Simulation summary

compound  symmetry  system  method  surface energy per unit area [J m⁻²]
CdSn2As2  I4_1/amd  (001) surface  r2SCAN+rVV10  0.55
Nb4V12BeSiB8  P4/mcc  (112) surface  DFT-r2SCAN  3.32
NaHgAs  P-62m  (30-31) surface  r2SCAN+rVV10  0.48
Co3Ni  I4/mmm  (112) surface  DFT-r2SCAN  2.29
Hf2Si  I4/mcm  (312) surface  DFT-r2SCAN  2.34
La2MgMn2P2N2  I4/mmm  (001) surface  DFT-r2SCAN  1.33
Bi3SbTe6  P2_1/m  (001) surface  r2SCAN+rVV10  0.25
CsAuHg  Pnma  (001) surface  DFT-r2SCAN  0.16
Mn5PdPt4  P4/m  (111) surface  DFT-r2SCAN  1.97
MnGe  P2_13  (210) surface  DFT-r2SCAN  1.04
CsK4BaMg8Ga8(NO)F48·2H2O  P1  (1-10) surface  DFT-r2SCAN  0.53
LiSr2HgSnBi  P3m1  (10-12) surface  DFT-r2SCAN  0.63
HfZn3  Imma  (010) surface  DFT-r2SCAN  1.58
InCr2W2O3F9  R32  (01-18) surface  r2SCAN+U  1.09
ScNbO4  I4_1md  (100) surface  DFT-r2SCAN  0.74
V6Fe12Ga5Ge  Cmmm  (111) surface  DFT-r2SCAN  2.31